Calculated properties

| formula | theory | remark | VBO (β-(In0.125Ga0.875)2O3 − β-Al1.25In0.25Ga0.5O3) [eV] |
|---|---|---|---|
| interface of β-(In0.125Ga0.875)2O3 with β-Al1.25In0.25Ga0.5O3 (substrate: β-Ga2O3(010)) | a dielectric-dependent hybrid with spin–orbit coupling | this method failed a lab check: barrier for holes | 0.101 |